When atomic carbon (one atom) on free-standing perfect graphene (at the top of the permeation barrier) is calculated with r2SCAN+rVV10 (remark: bonds of the sheet break open; changing places with one of the sheet's atoms may be far easier; changing places with one of the sheet's atoms is probably far easier), the distance along the surface normal from the sheet mid-plane is 0.00 Å, the partial charge on C (Bader) is -0.73 e, the local magnetic moment of C (PAW sphere) is 0.00 Bohr magnetons, the shortest distance from the guest C to the sheet's C is 1.30 Å, the maximum atomic displacement in the sheet is 0.98 Å and the strain energy of the sheet is 8.47 eV.